Calculated properties

Compound	Case	Method	Remark	Shortest Co(adsorbate)-Ti(surface) bond length [angstrom]
CoCp2 adsorbed on bare C54-TiSi2(001)	undissociated, 0.64 molecules/nm²	optB88-vdW	partly dissociated, with a bond stretched by over 18%; the thin slab distorts; the surface is metastable, as it has a lower form	2.54